Computed values

Task: estimate the LAK on r²SCAN geometries result for bulk Si (Fd-3m) containing Be_Si defects at a site fraction of 1.56% (7.7×10²⁰ cm⁻³) (neutral dopants in a periodic supercell, undoped r2SCAN lattice parameters, without SOC) (remark: not checked against measurements).
Answer: calculated host bandgap before doping 1.137 eV

Q: What does r2SCAN meta-GGA give for Ce-doped InGaZnO₄ (R3m, 6.25% of Ga sites, 7.7×10²⁰ cm⁻³) (ordered uncharged dopants in a crystal with separate gallium and zinc layers, r2SCAN-optimized lattice of the undoped material, spin-orbit effects ignored) (remark: not checked against measurements)?
A: The calculated host bandgap before doping is 1.746 eV.

Q: What does HSE06 on r²SCAN geometries give for AlN:O (P6₃mc) with [O] = 6.7×10²⁰ cm⁻³ (1.39% of N sites) (neutral dopants in a periodic supercell, undoped r2SCAN lattice parameters, without SOC) (remark: not checked against measurements)?
A: The calculated host bandgap before doping is 5.582 eV.

Task: estimate the HSE06 on r²SCAN+rVV10 geometries result for 2H-WS₂ (space group P63/mmc) doped with 2.3×10²¹ cm⁻³ antimony occupying 6.25% of the sulfur sites (bulk layered structure, periodically repeated neutral impurities, r2SCAN+rVV10 lattice of the pure host, spin-orbit coupling not included) (remark: not checked against measurements).
Answer: calculated host bandgap before doping 1.576 eV

Q: What does r2SCAN meta-GGA give for Ge-doped InGaZnO₄ (R3m, 4% of In sites, 4.9×10²⁰ cm⁻³) (ordered uncharged dopants in a crystal with separate gallium and zinc layers, r2SCAN-optimized lattice of the undoped material, spin-orbit effects ignored) (remark: not checked against measurements)?
A: The calculated host bandgap before doping is 1.749 eV.

Task: estimate the HSE06 on r²SCAN geometries result for MgZnO2 (Pmc21) with Si on 12.5% of the Zn sites (2.6×10²¹ cm⁻³) (ordered alloy, periodic array of neutral dopants, at the undoped r2SCAN lattice, site symmetry m, no spin-orbit coupling) (remark: not checked against measurements).
Answer: calculated host bandgap before doping 3.845 eV

Task: estimate the r2SCAN meta-GGA result for InAlP2 (P-4m2) with Si on 6.25% of the In sites (6.8×10²⁰ cm⁻³) (ordered alloy, periodic array of neutral dopants, at the undoped r2SCAN lattice, no spin-orbit coupling) (remark: not checked against measurements).
Answer: calculated host bandgap before doping 1.919 eV

Q: What does HSE06 on r²SCAN geometries give for As-doped ZnO (P63mc, 6.25% of Zn sites substituted, 2.6×10²¹ cm⁻³) (neutral dopants in periodic images, cell of undoped host at r2SCAN, C_s, no SOC) (remark: not checked against measurements)?
A: The calculated host bandgap before doping is 2.514 eV.

Q: What does TASK on r²SCAN geometries give for 4H-SiC (P63mc) doped with lead to 3.0×10²¹ cm⁻³ (6.25% of the silicon sites) (periodic supercell, dopant charge state q = 0, h site next to 4 C, undoped r2SCAN cell parameters, site point group 3m, SOC not included) (remark: not checked against measurements)?
A: The calculated host bandgap before doping is 2.955 eV.

Task: estimate the TASK on r²SCAN geometries result for 3C-SiC (F-43m) with Tl on 3.12% of the C sites (1.5×10²¹ cm⁻³) (periodic array of neutral dopants, at the undoped r2SCAN lattice, no spin-orbit coupling) (remark: not checked against measurements).
Answer: calculated host bandgap before doping 1.990 eV

Q: What does HSE06 on r²SCAN geometries give for cubic In₂O₃ (Ia-3) doped with 1.9×10²¹ cm⁻³ P (6.25% of the In sites) (periodically repeated neutral dopants, site with 6 O neighbors and point symmetry 2, r2SCAN lattice constants of the pristine host, no SOC) (remark: not checked against measurements)?
A: The calculated host bandgap before doping is 2.587 eV.

Q: What does r2SCAN meta-GGA give for InAlP2 (P-4m2) with O on 1.56% of the P sites (3.4×10²⁰ cm⁻³) (ordered alloy, periodic array of neutral dopants, at the undoped r2SCAN lattice, no spin-orbit coupling) (remark: not checked against measurements)?
A: The calculated host bandgap before doping is 1.920 eV.